Calculated properties

formula & space group & system & method & remark & result \\
\hline
amorphous SiO$_2$ with a surface OH density of 4.1 nm⁻² & - & band of the O-H stretch of hydrogen-bonded OH bonded to Si (the lower in wavenumber of 2 such; one mode per cell) at the reacting site after the step O-H* + SiMe3Cl → O-SiMe3* + HCl, 1.5 nm² cell & GGA-PBEsol & not checked against measurements; one small patch, and a learned potential made the glass; the product may have lower forms; rough, from few k-points & IR band intensity per simulation cell (sum over both field directions parallel to the surface) 2600 km/mol \\
amorphous In-Ga oxide (In:Ga = 1:2) & - & O atom (bonded to 2 In and 1 Ga; 1.64 Å from the defect) at an O vacancy (charge +2; the missing O was bonded to 1 In and 2 Ga; nearest metals Ga at 1.7 Å, Ga at 1.9 Å, In at 2.2 Å, In at 3.2 Å and Ga at 3.5 Å) & r²SCAN & such values missed their lab check; a learned potential made the glass & ¹⁷O quadrupole coupling constant (C_Q) 4.90 MHz; EFG tensor asymmetry 0.51 \\
a-HfO$_2$ (6.7 OH/nm²) & - & iodoethane adsorbed, 1.19 nm² cell, gas at 10 Pa & transition-state theory on ωB97M-V//r2SCAN+rVV10 & not checked against measurements; one patch of a glass that a learned potential made & log10 of the equilibrium site occupancy (fraction of sites) by the intact molecule at 250 °C, neglecting reactions -4.1 \\
Lu$_2$Pd$_2$In & P4/mbm, tetragonal & r2SCAN structure & LAK + Boltzmann transport with a constant relaxation time & the same calculation in r2SCAN missed its lab check on Hall coefficients for a constant mean free path & 295 K ordinary Hall coeff. (low field, B along a, − for electrons, + for holes) -2.37 ×10⁻¹⁰ m³/C; low-field ordinary Hall coeff. (295 K, B ∥ c, n-type negative) -14.5 ×10⁻¹⁰ m³/C; direction-averaged ordinary low-field Hall coefficient R$_H$ at 295 K (negative for electrons) -6.41 ×10⁻¹⁰ m³/C \\
clean (110) surface of InP & - & Cl atom (in ClMoO2; bonded to Mo) of the adsorbed product of the step MoO2Cl2 → MoO2Cl* + Cl*, coverage 0.68 per nm² & r2SCAN on r2SCAN+rVV10 geometries & the product may have lower forms; less sure, as electrons probably drifted into a level that the hole pulls down & net Bader charge of the core-ionized chlorine atom, core-hole charge included 0.12 e; gain in QTAIM electron population of the adsorbate due to the core hole (exaggerates the charge transfer) 0.53 \\
nitrogen incorporated in place of oxygen in a low-density amorphous InGaZnO$_4$ network (mass density 4.75 g/cm³) & - & at an O site originally bonded to Zn at 1.95 Å, Zn at 2.00 Å, Zn at 2.05 Å, In at 2.06 Å, Fermi level at the conduction band minimum, against ½N2 and ½O2 & HISS & a learned potential made the glass; not checked against measurements, and a related check on crystals missed; a single hole may be bound too weakly; one site in one model & formation energy at charge 0 5.08 eV \\
homonuclear pair of neutral potassium atoms in isolation & - & lowest electronic state found, spin-unrestricted & scalar-relativistic CCSD(T) & unlike r2SCAN's & N↑ − N↓ at 0.2 Å separation 4; N↑ − N↓ at 0.25 Å separation 0.00 \\
an isolated pair of neutral Fe and As atoms & - & lowest electronic state found, spin-unrestricted & scalar-relativistic r2SCAN & - & expectation value of S² at a separation of 2 Å 8.86 \\
Al(CH$_3$)$_2$Cl* dissociation into Al(CH$_3$)Cl* and CH$_3$* on the Al/Rh-terminated RhAl(110) surface & - & - & harmonic transition-state theory on optB88-vdW//rev-vdW-DF2 & the same calculation in rev-vdW-DF2 missed its lab check on barriers & log10 k$_f$(200 °C) in s⁻¹ 12.7; log10 k$_f$(300 °C) in s⁻¹ 12.7; log10 k$_f$(400 °C) in s⁻¹ 12.7; log10 of the site-normalized backward rate constant in s⁻¹ at unit coverages, 300 °C 10.9; log10 of the reactive sticking probability at 300 °C 0.0 \\
bare (110)-oriented surface of rutile-structured TiO$_2$ & - & Hf atom (in Cl3Hf; bonded to 3 Cl, and to 3 O of the surface) of the adsorbed product of the step HfCl4 → HfCl3* + Cl*, coverage 0.87 per nm² & HSE06 ΔSCF on r2SCAN+rVV10 geometries & its lab check passed, but had no case like this; its calibration, in a metal, may not carry over; the product may have lower forms; less sure for a transition metal in a compound & Hf 4f7/2 core ionization energy (relative to the vacuum level of the surface with no adsorbate, calibrated using one experimental peak) 22.61 eV \\
gas-phase reaction ReO3Me + H2O → ReO3(OH) + CH4 & - & - & ωB97M-V//PBE0-D3(BJ) & not checked against measurements & heat of reaction at 298 K (ΔH, negative if exothermic) -46.3 kJ/mol; Gibbs energy change on reaction at 298 K and 1 bar -47 kJ/mol; Gibbs energy change on reaction at 500 K and 1 bar -46 kJ/mol; Gibbs energy change on reaction at 700 K and 1 bar -46 kJ/mol \\
β-Si$_3$N$_4$(0001) (NH$_2$: 6.0 nm⁻², NH: 6.0 nm⁻²) & - & band of the Si-N stretch of NH2 bonded to Si (mixed with the bend of CH bonded to two C and Hf; motion of the slab's own bonds; one mode per cell) at the reacting site after the step N-H* + Hf(MeCp)2Me(OMe) → N-Hf(MeCp)2(OMe)* + CH4, 1.5 nm² cell & GGA-PBEsol & not checked against measurements; the product may have lower forms & infrared band strength per cell for out-of-plane polarisation 1.6 km/mol \\
free-standing 2H-MoTe$_2$ monolayer with an adsorbed Ti atom & - & - & r2SCAN+rVV10 & the same atoms are lower as another defect; not checked against measurements & binding energy of the free neutral atom to the sheet (positive if bound) 1.85 eV \\
[Ba(NH$_3$)(H$_2$O)$_8$]2+ cation in aqueous media & - & capped square antiprismatic, singlet & B3LYP-D4/C-PCM with 12 explicit outer waters & - & average Ba–NH3 bond length 2.937 Å; average barium–water bond length 2.905 Å; number of solute–H···OH₂ hydrogen bonds to the outer waters 14; number of H-bonds accepted by the solute from the outer waters 5 \\
CH$_2$CH$_2$CH$_2$CHCH ring adsorbed on Rh(111) & - & - & detailed balance with unit sticking on rev-vdW-DF2 & this method missed its lab check on binding energies & lg(k$_{des}$/s⁻¹) at T = 200 °C 2.2; lg(k$_{des}$/s⁻¹) at T = 300 °C 4.8; lg(k$_{des}$/s⁻¹) at T = 400 °C 6.7 \\
unimolecular decomposition Mo(CO)4(NH3)⁻ → CO + Mo(CO)3(NH3)⁻ in vacuum & - & - & ωB97M-V//ωB97X-D3(BJ) & not checked against measurements & energy of dissociation at 0 K 1.79 eV \\
gas-phase reaction e + SiF$_2$ClBr → SiF$_2$Cl + Br⁺ + 2e & - & - & B2GP-PLYP-D3(BJ)//ωB97X-D3(BJ) & not checked against measurements & reaction threshold energy from thermochemistry at 0 K 15.75 eV \\
dipolar dissociation (DD) channel e⁻ + B(O)H → [BO]⁻ + H⁺ + e⁻ (gas phase) & - & - & B2GP-PLYP-D3(BJ)//ωB97X-D3(BJ) & not checked against measurements & reaction threshold energy from thermochemistry at 0 K 15.85 eV \\
V_In–H complex near the a-Al$_2$O$_3$/a-In$_3$GaZn$_2$O$_8$ interface & - & 2.3 Å into the amorphous In3GaZn2O8 from interface 1 & HSE & one site in one model; includes a wider rearrangement of the stack; the defect moves or rebonds away from this site; not checked against measurements & detachment energy of hydrogen as a free atom, with the charge state staying at +2 4.55 eV; detachment energy of hydrogen as a free atom, with the charge state staying at -2 5.10 eV; dissociation energy for release of a free H atom, E$_F$ = E$_{CBM}$ of a-In$_3$GaZn$_2$O$_8$ 4.69 eV \\
amorphous In-Zn oxide (In:Zn = 1:1) & - & O atom (neighbours Zn at 1.91 Å (which has 3 O), In at 2.24 Å (6 O), In at 2.26 Å (5 O), In at 2.43 Å (4 O); 2.39 Å from the defect) at an O vacancy (charge +1; the missing O was bonded to 1 In and 2 Zn; nearest metals Zn at 1.8 Å, In at 2.0 Å, Zn at 2.3 Å, Zn at 3.4 Å and Zn at 3.5 Å) & LAK on r2SCAN geometries & a learned potential made the glass; this form is never the stable one in HSE06 & s-projected atomic spin population (PAW sphere) 0.006 electrons; p-orbital spin population in the atom's PAW sphere 0.062 electrons \\
Mo-substituted β-Ga$_2$O$_3$ (C2/m, Mo on Ga sites, Mo/(Mo+Ga) = 4.17 at.%, 1.6×10²¹ cm⁻³) & - & periodic array of neutral dopants, site beside 6 O, at the undoped r2SCAN lattice, no spin-orbit coupling & LAK on r2SCAN geometries & not checked against measurements & calculated mean energy of the second-lowest majority-spin Mo d level in the gap (above the valence band edge) 2.62 eV; calculated bottom of the second-lowest majority-spin Mo d level in the gap (above the valence band edge) 2.55 eV; calculated top of the second-lowest majority-spin Mo d level in the gap (above the valence band edge) 2.67 eV; filling of the second-lowest majority-spin Mo d level in the gap 100 %; share on Mo of the second-lowest majority-spin Mo d level in the gap 79 % \\
gaseous WF3 & - & name: tungsten trifluoride & r2SCAN-D4//ωB97X-D3(BJ) & the doublet is spin-contaminated, so the true gap may differ much; a ground state's spin is unsure & electronic energy difference E(doublet) − E(quartet) 0.17 eV \\
aluminium nitride & P6$_3$mc, hexagonal & periodically ordered alloy containing 1 Be_Al per 8 Al lattice sites, wurtzite structure, neutral Al7BeN8 cell of symmetry P3m1, in tension along [0001], other stresses relaxed & r²SCAN & - & bond distance r_Be–N (bond with the largest elongation, ε$_{tensile}$ = 10%) 1.930 Å; bond distance r_Be–N (bond with the largest elongation, ε$_{tensile}$ = 11.2%) 2.058 Å \\
amorphous 1:2:1 indium-gallium-zinc oxide & - & O atom (of a hydroxyl; neighbours Ga at 2.05 Å (which has 5 O), In at 2.15 Å (3 O); H at 0.969 Å; 0.97 Å from the defect) at interstitial H (charge -1; as a hydroxyl; nearest metals Ga at 2.4 Å, In at 2.5 Å, Ga at 3.0 Å, In at 3.3 Å and Ga at 3.3 Å) & HSE06 ΔSCF on r2SCAN geometries & a learned potential made the glass; metals trap two of the electrons, and in HSE06 such forms are almost never as stable as charge +1; includes a lasting rearrangement of the glass; without the cell's charged background, about 0.2 eV higher per unit of positive charge & O 1s binding energy relative to the average for oxygen in the defect-free film 1.06 eV \\
amorphous 3:1:1 indium-gallium-zinc oxide & - & Zn atom (bonded to 5 O; 3.12 Å from the defect) at interstitial H (charge -1; as a hydroxyl; nearest metals In at 2.7 Å, In at 2.8 Å, In at 2.9 Å, In at 3.0 Å and Zn at 3.1 Å) & r²SCAN & not checked against measurements; a learned potential made the glass; metals trap two of the electrons, and in HSE06 such forms are almost never as stable as charge +1; includes a lasting rearrangement of the glass; without the cell's charged background, about 0.2 eV higher per unit of positive charge; with the core hole its sign may differ & initial-state ΔBE(Zn 1s) vs. the Zn mean in the defect-free film -0.19 eV; initial-state Zn 1s core-level binding energy shift relative to the same atom in the defect-free structure 0.13 eV \\
amorphous 1:4:1 indium-gallium-zinc oxide & - & O atom (bonded to 1 In and 2 Ga at 1.83 to 2.14 Å) (the highest in coupling of 3 such), defect-free, quenched sample 2 & r2SCAN with semicore states & such values missed their lab check; a learned potential made the glass & ¹⁷O quadrupole coupling constant (C_Q) 6.41 MHz \\
amorphous 2:2:1 indium-gallium-zinc oxide & - & O atom (bonded to 2 In and 2 Ga; 3.33 Å from the defect) at interstitial H (charge -1; as a hydroxyl; nearest metals Ga at 2.4 Å, Zn at 2.6 Å, Zn at 2.6 Å, In at 2.8 Å and Ga at 2.9 Å) & HSE06 on r2SCAN geometries & such values missed their lab check; a learned potential made the glass; it may ionize in a larger cell; metals trap two of the electrons, and in HSE06 such forms are almost never as stable as charge +1 & ¹⁷O quadrupole coupling constant (C_Q) -2.33 MHz \\
gaseous MoH5⁻ & - & triplet, anion of: molybdenum pentahydride & r2SCAN-D4//ωB97X-D3(BJ) & the singlet is spin-contaminated, so the true gap is probably about twice this & relative electronic energy of the singlet (triplet = 0) 0.32 eV \\
bare Mo(110) surface & - & Mo(C6H6)2 adsorbed on a full inhibitor layer of butanethiol (bound by BuSH → C4H9S* + ½ H2; 5.9 per nm²), less one molecule per cell,, 1.54 nm² cell & r2SCAN+rVV10 & - & closest-contact distance r$_{min}$ from adsorbate H to inhibitor H 2.17 Å; h(Mo) of the precursor above the uppermost heavy atom of the unperturbed layer 3.5 Å; Bader net charge of the adsorbate 0.02 e \\
iridium & Fm-3m, cubic & impurity-diffusion jump of one palladium atom into a neighboring iridium vacancy, 2.72 Å jump with fractional vector 0, 0.5, 0.5 & RPBE & not checked against measurements & migration barrier 1.47 eV \\
α-aluminium oxide & R-3c, rhombohedral & Zn atom occupying an Al lattice site paired with a C atom occupying an Al lattice site, charge +2, C1 symmetry, local vibrational mode: the highest of 3, mainly a stretch of O-C & r²SCAN & its lab check passed, but had no case like this & mode frequency (harmonic) 1439 1/cm; harmonic frequency with ¹³C substituted for ¹²C at the defect C atom 1397 1/cm; harmonic frequency ω with an O atom 1.28 Å away from the defect's C labeled as ¹⁸O instead of ¹⁶O 1424 1/cm \\
amorphous gallium zinc oxide with an atomic Ga:Zn ratio of 5:1 & - & O atom (bonded to 3 Ga; 3.95 Å from the defect) at an O vacancy (charge +2; the missing O was bonded to 2 Ga and 2 Zn; nearest metals Ga at 2.2 Å, Ga at 2.4 Å, Zn at 2.5 Å, Zn at 2.7 Å and Ga at 3.0 Å) & r²SCAN & not checked against measurements; a learned potential made the glass; includes a lasting rearrangement of the glass; without the cell's charged background, about 0.2 eV higher per unit of positive charge; with the core hole its sign may differ & initial-state ΔBE(O 1s) vs. the O mean in the defect-free film 0.43 eV; initial-state O 1s core-level binding energy shift relative to the same atom in the defect-free structure 0.31 eV \\